DFT results

compound; symmetry; system; expt.; method; result
Sb2O3; P21/c; -3.6% biaxial strain in the (010) plane, other dimensions held; unstrained Sb2O3 (orthorhombic, Pccn): optical gap = 3.3 eV; DD-RSH-CAM; calculated minimum direct band gap 3.765 eV
trigonal lithium hexafluorobismuthate; P312, no. 149; -; -; HISS+SOC; calculated minimum direct band gap 6.679 eV
trigonal BeZn5S4Se2; P3m1, no. 156; -; -; HSE06; "calculated minimum direct band gap 2.978 eV; orientationally averaged effective hole mass (harmonic average) 0.453 m0"
cubic strontium hexafluorogermanate; Fm-3m, no. 225; -; -; PBEsol; calculated minimum direct band gap 6.236 eV